We ran r2SCAN+rVV10 on Mg3Cd3Se2S4 (space group P-4m2) and found that its calculated energy band gap is 1.9 eV.
When Y2Co9Ni6Cu2 (space group P63/mmc) is calculated with r²SCAN, the calculated energy band gap is 0.0 eV.
When AsGaTeZn (space group R3m) is calculated with HSE, the calculated energy band gap is 0.8 eV.
We ran GGA-PBE on trigonal Cl6InNa3 and found that its calculated energy band gap is 3.8 eV.
When K3As5O9 (space group P31m) is calculated with DD-r2SCANH with spin-orbit coupling, the calculated energy band gap is 5.9 eV.
When ordered AuBr0.25Cl0.75 (space group Pmm2) is calculated with DD-r2SCANH with spin-orbit coupling, the calculated energy band gap is 3.2 eV.
When chalcopyrite CuGaSe2 (space group I-42d) is calculated with HSE, the calculated energy band gap is 1.4 eV. Experiment gives it a band gap of 1.68 eV (chalcopyrite, 300 K).
When Cs2Hg3Te4 (space group Ibam) is calculated with r2SCAN+rVV10, the calculated energy band gap is 1.1 eV.